First-principles data

formula, symmetry, case, functional, remark, result
iron mononitride, #119, "Se_N defect, 25% Se doping, +2.4% biaxial strain in the (001) plane", DFT-PBEsol, -, density of states within about 0.4 eV of the Fermi energy 0.862 states/eV per atom
Pd3PtSiGe3, #44, -, DFT-PBE, -, density of states within about 0.4 eV of the Fermi energy 0.251 states/eV per atom; ΔE_mix vs. I4mm Pd4SiGe3 and I4mm Pt4SiGe3 -4.231 meV/atom
NaIn, Pm-3m, -, DFT (LDA), -, density of states within about 0.4 eV of the Fermi energy 0.449 states/eV per atom; arithmetic mean of the Voigt and Reuss shear moduli 8.96 GPa; VRH-averaged elastic modulus E 24.50 GPa; Voigt-Reuss-Hill Poisson ratio ν_VRH 0.367
VTaGeSi3, #99, -, revTPSS, -, density of states within about 0.4 eV of the Fermi energy 0.353 states/eV per atom
Sn2GeSi, #156, "Ga_Si defect (next to 1 Si and 3 Sn), 25% Ga doping", DFT (LDA), -, density of states within about 0.4 eV of the Fermi energy 0.179 states/eV per atom
ZnHf2N3I, #123, -, PW91, doubtful, density of states within about 0.4 eV of the Fermi energy 0.210 states/eV per atom
ZrTi2N3, #164, "Sn_Ti defect, substituted fraction x = 1/8", DFT-PBE, -, density of states within about 0.4 eV of the Fermi energy 0.428 states/eV per atom
PdNi2, P-3m1, -, DFT-PBE, -, density of states within about 0.4 eV of the Fermi energy 1.450 states/eV per atom; spin polarization P close to the Fermi level -66.44 %; largest local magnetic moment (spin contribution) 0.782 μ_B
Zr8SiCN6, #12, -, revTPSS, -, density of states within about 0.4 eV of the Fermi energy 0.325 states/eV per atom
Fe2PtNi, Cmmm, "neutral Fe vacancy, 32-atom cell", DFT-r2SCAN, -, density of states within about 0.4 eV of the Fermi energy 0.656 states/eV per atom; spin polarization P close to the Fermi level -58.26 %; total spin moment per cell 53.85 μ_B; largest local magnetic moment (spin contribution) 3.225 μ_B
NbTaSi2, #25, -, RPBE, -, density of states within about 0.4 eV of the Fermi energy 0.395 states/eV per atom
TaNbCN, R3m, -, vdW-DF, -, density of states within about 0.4 eV of the Fermi energy 0.305 states/eV per atom